First-principles data

## V10Mn [C2/m]
r2SCAN+rVV10 results
calculated band gap: 0.0 eV

## Mg3PdIn, (001) slab, about 9 Å thick (on the ordered crystal's own axes), with Sn for the outermost In
TM results
remark: doubtful
work function: 4.1 eV

## trigonal Nb2Mo2Co3 [P3m1]
PBEsol results
Debye temperature (elastic): 522.9 K

## hexagonal FrCoBr3 [P63/mmc], neutral Co vacancy defect, 30-atom cell
r2SCAN results
net magnetic moment of the simulation cell (spin only): 17 Bohr magnetons
largest on-site spin moment: 2.691 Bohr magnetons

## monoclinic V8Mo4Cr [C2/m], (100)-oriented surface, 8.5 Å film
WC results
work function: 3.5 eV

## triclinic AuGaTe2 [P1], Cd dopant on a Ga site (next to 1 Au and 4 Te), 1 in 8
PET-MAD-S 1.6+D3(BJ) (machine-learned potential) results
substitutional energy: -0.1 eV

## monoclinic CaMg5Se6 [C2/m], neutral Se self-interstitial, 36-atom cell, from the pure elements
BEEF-vdW results
remark: doubtful: it includes the strain energy of another functional's geometry
energy of formation: 2.3 eV

## rhombohedral Y3ScO6 [R-3], Ge dopant on a Sc site (site 1 of 2), 1 in 4
r2SCAN+rVV10 results
calculated maximum bandgap in the neighbourhood of the Fermi energy: 3.694 eV
calculated HOMO-LUMO gap: 0.429 eV

## trigonal Ag4Cu5 [P3m1]
HSE06 results
bulk modulus K: 103 GPa

## trigonal Ni5AgIn9 [P31m], neutral In vacancy defect (next to 1 Ag, 6 In and 5 Ni), 30-atom cell
r2SCAN results
mean density of states in a window of roughly ±0.4 eV centred on E_F: 0.344 states/eV per atom

## baddeleyite-type TiO2, Te dopant on a Ti site, 1 in 16
r2SCAN results
calculated maximum bandgap in the neighbourhood of the Fermi energy: 1.669 eV
calculated HOMO-LUMO gap: 1.669 eV
measured: undoped TiO2 (phase not stated): band gap = 3.0 eV (298 K)

## tetragonal LaAgMoWO8 [I-4]
HSE06 results
E_mix (ref. LaAgMo2O8 and LaAgW2O8, both I-4): -1.636 meV/atom

## monoclinic ScSbS3 [P21/m]
HSE03 results
calculated band gap: 1.1 eV

## monoclinic RhAsP [P21/c], (001)-oriented surface, 11.0 Å film
HSEsol results
work function: 5.1 eV

## Hf4Ru3Ir, (100) slab, about 11 Å thick ({110} on the underlying cubic axes), with Co for the outermost Ru
r2SCAN results
work function: 4.2 eV

## MnHfSb2 [P-3m1], (10-10) surface, 6.9 Å film
r2SCAN results
total magnetic moment per atom: 1.0 Bohr magnetons per atom